First-principles data

G0W0 from r2SCAN run on K2NiF4-type CaNdAlO4 (I4mm) (remark: 4f levels left out) finished: calculated smallest direct gap from G₀W₀, neglecting the electron–hole interaction = 6.16 eV